Q: What does r2SCAN give for Y4PtSeS2 (P2/m)?
A: The nearest-neighbour Y–S distance is 2.78 Å, the nearest-neighbour Y–Pt distance is 2.79 Å and the nearest-neighbour Y–Se distance is 2.89 Å.

Task: estimate the r2SCAN+rVV10 result for AsCa (No. 189).
Answer: nearest-neighbour spacing d(As–As) 2.50 Å and nearest-neighbour Ca–As distance 2.97 Å

Task: estimate the r2SCAN+rVV10 result for Cs13Nb2In6As10 (P-1).
Answer: nearest-neighbour Nb–As distance 2.38 Å, nearest-neighbour In–As distance 2.78 Å, nearest-neighbour Cs–As distance 3.46 Å and nearest-neighbour Cs–In distance 3.70 Å

Q: What does r2SCAN give for B2Nb5Zn (No. 140)?
A: The nearest-neighbour spacing d(B–B) is 1.97 Å, the nearest-neighbour Nb–B distance is 2.40 Å and the nearest-neighbour Nb–Zn distance is 2.69 Å.

Q: What does r2SCAN give for Cr2Ru5 (No. 15)?
A: The nearest-neighbour Cr–Ru distance is 2.60 Å and the nearest-neighbour spacing d(Ru–Ru) is 2.60 Å.

Q: What does r2SCAN give for KNpGeO5 (C2/c)?
A: The nearest-neighbour Ge–O distance is 1.76 Å, the nearest-neighbour Np–O distance is 2.07 Å and the nearest-neighbour K–O distance is 2.60 Å.

Task: estimate the r2SCAN result for CaIr2Ga5 (Immm).
Answer: nearest-neighbour Ir–Ga distance 2.40 Å and nearest-neighbour Ca–Ga distance 3.27 Å

Q: What does r2SCAN give for CrNi5Sb (No. 123)?
A: The nearest-neighbour Cr–Ni distance is 2.49 Å, the nearest-neighbour spacing d(Ni–Ni) is 2.49 Å and the nearest-neighbour Ni–Sb distance is 2.56 Å.

Task: estimate the r2SCAN+rVV10 result for C2H8N2S2Zn2 (Pbca).
Answer: nearest-neighbour N–H distance 1.02 Å, nearest-neighbour H–C distance 1.10 Å, nearest-neighbour N–Zn distance 2.09 Å and nearest-neighbour Zn–S distance 2.31 Å

Task: estimate the r2SCAN result for Co2RhV (No. 123).
Answer: nearest-neighbour spacing d(Co–Co) 2.53 Å and nearest-neighbour V–Rh distance 2.53 Å

Q: What does r2SCAN+rVV10 give for Br6Cs2HgTa (No. 59)?
A: The nearest-neighbour Ta–Br distance is 2.55 Å, the nearest-neighbour Hg–Br distance is 3.42 Å and the nearest-neighbour Cs–Br distance is 3.63 Å.

Q: What does r2SCAN give for NbRu2P12 (C2/c)?
A: The nearest-neighbour spacing d(P–P) is 2.19 Å, the nearest-neighbour Ru–P distance is 2.32 Å and the nearest-neighbour Nb–P distance is 2.58 Å.

Q: What does r2SCAN give for PtSiY (No. 109)?
A: The nearest-neighbour Pt–Si distance is 2.37 Å and the nearest-neighbour Y–Pt distance is 3.11 Å.

Task: estimate the r2SCAN result for AtEuHO (No. 62).
Answer: nearest-neighbour O–H distance 0.97 Å, nearest-neighbour Eu–O distance 2.44 Å and nearest-neighbour H–At distance 3.11 Å

Task: estimate the r2SCAN+U+rVV10 result for Tl2GaTiBr6 (P-1).
Answer: nearest-neighbour Ti–Br distance 2.56 Å, nearest-neighbour Ga–Br distance 2.98 Å and nearest-neighbour Tl–Br distance 3.29 Å

Task: estimate the r2SCAN result for As4Cu3La2Ni (No. 115).
Answer: nearest-neighbour Cu–As distance 2.41 Å, nearest-neighbour Ni–As distance 2.48 Å and nearest-neighbour La–Ni distance 3.18 Å

Q: What does r2SCAN give for O6PSc (No. 14)?
A: The nearest-neighbour spacing d(O–O) is 1.20 Å, the nearest-neighbour P–O distance is 1.53 Å and the nearest-neighbour Sc–O distance is 1.95 Å.

Task: estimate the r2SCAN result for Au2Ho2Sn (No. 136).
Answer: nearest-neighbour spacing d(Au–Au) 2.83 Å, nearest-neighbour Ho–Au distance 2.90 Å and nearest-neighbour Au–Sn distance 3.08 Å

Q: What does r2SCAN+rVV10 give for Y3CTe2 (C2/c)?
A: The nearest-neighbour Y–C distance is 2.48 Å and the nearest-neighbour Y–Te distance is 3.04 Å.

Q: What does r2SCAN give for AlMnRh2 (No. 123)?
A: The nearest-neighbour Rh–Al distance is 2.60 Å and the nearest-neighbour Rh–Mn distance is 2.60 Å.

Q: What does r2SCAN+rVV10 give for C17H16O2 (No. 4)?
A: The nearest-neighbour H–O distance is 0.98 Å, the nearest-neighbour C–H distance is 1.08 Å, the nearest-neighbour C–O distance is 1.22 Å and the nearest-neighbour spacing d(C–C) is 1.39 Å.

Q: What does r2SCAN+U give for Cr2ErO8Sm (No. 22)?
A: The nearest-neighbour Cr–O distance is 1.69 Å, the nearest-neighbour Er–O distance is 2.31 Å and the nearest-neighbour Sm–O distance is 2.34 Å.

Q: What does r2SCAN give for Cu2GaS2Se (No. 9)?
A: The nearest-neighbour Cu–S distance is 2.24 Å, the nearest-neighbour Ga–S distance is 2.28 Å and the nearest-neighbour Cu–Se distance is 2.37 Å.

Q: What does r2SCAN give for Al3CZr5 (No. 193)?
A: The nearest-neighbour Zr–C distance is 2.33 Å, the nearest-neighbour spacing d(Zr–Zr) is 2.82 Å and the nearest-neighbour Zr–Al distance is 2.89 Å.